First-principles data

low-cristobalite SiO$_2$(101) with 4.9 single silanol groups per square nanometre, reaction O-H* + SbI3 → O-SbI2* + HI (first ligand exchange), 1.63 nm² cell
functional: RPBE//r2SCAN+rVV10
remark: r2SCAN+rVV10 missed its lab check on barriers; a higher saddle may lie on the way
activation barrier (from the adsorbed state): 1.22 eV
transition-state energy (relative to the separated reactants): 1.36 eV
reverse barrier (from the adsorbed products): 0.32 eV
overall barrier (largest rise from any state to a later one, desorption included): 1.36 eV